| Formula | System | Functional | C_Q(¹¹⁵In) [MHz] | Integrated spin magnetization in the atom's Voronoi volume [electrons] |
|---|---|---|---|---|
| bixbyite In2O3 | Mo_In, charge +2, spin 1/2, on the In site with 6 O at a mean 2.19 Å, about C2 symmetry, nucleus: In with 6 O at 2.10 to 2.44 Å, 3.44 Å from the atom with the most spin, mean of 2 alike | DD-PBE0 on HSE06 geometries | -91.6 | 0.001 |